Simulation summary

[PBEsol] rock-salt HgPo: calculated band gap = 0.00 eV
[r2SCAN+rVV10] W3Se2Te4 [P3m1, No. 156], As substituting for Se (site 2 of 2), 1/8 substitution (remark: doubtful: the moment doesn't fit the electron count, so bands are partly filled on this k-mesh): calculated widest gap near the Fermi level = 0.325 eV, calculated gap between filled and empty levels = 0.000 eV
[HSEsol] Al6C3N2 [R-3m, No. 166], Sn substituting for Al (next to 1 C and 3 N), 1/24 substitution (remark: doubtful): net spin moment of the cell = 0.500 μB, largest spin moment on one atom = 0.015 μB
[LDA] Zn3SeTe2 [P63mc, No. 186], (10-10) slab, 7.2 Å thin film: electron affinity = 3.81 eV